Simulation summary

crystal & space group & case & theory & remark & result \\
\hline
In3Al5As3Sb5 & R3m, #160 & - & DFT (LDA) & doubtful: it includes the strain energy of another functional's geometry & enthalpy of formation -0.2 eV/atom \\
LuCo2Ni & P4/mmm & - & PET-OMat-S (machine-learned potential) & - & lowest zone-center optical phonon frequency (negative if imaginary) 76.06 cm^-1 \\
LaY5Sc2O12 & P1, #1 & under 3 GPa & DFT-PBEsol & - & V/N 14 Å³ per atom \\
Ag2CoAl3 & P3m1, #156 & - & DFT (r2SCAN) & - & net magnetization 0.2 Bohr magnetons per atom \\